Simulation summary

| Crystal | Symmetry | Case | Method | Result |
|---|---|---|---|---|
| Y4Co4Ga | C2/m | - | r2SCAN+rVV10 | N(E) within ~0.2 eV of E_F 0.936 states/eV per atom |
| Ta2Al3 | Cmcm | at 5 GPa | r2SCAN | V/N 15.8 Å3/atom |